Simulation summary

A Si dangling bond (backed by two Si and one Ge, a centre of the Pb family) near the interface of SiO₂ on Si₀.₇₅Ge₀.₂₅(001) with the in-plane lattice parameter of the Si₀.₇₅Ge₀.₂₅ fixed to that of Si (0.9 Å into the Si0.75Ge0.25 from interface 1, total charge 0, reaction: Si-H → H in one of that atom's back bonds) was studied in HSE06 + transition-state theory with a kT/h prefactor (remark: one path at one site in one model; this method missed its lab check), where its log10 of the ZPE-corrected forward rate constant in s⁻¹ at 125 °C equals -9.4 and its log10 of the ZPE-corrected forward rate constant in s⁻¹ at 400 °C equals 0.0.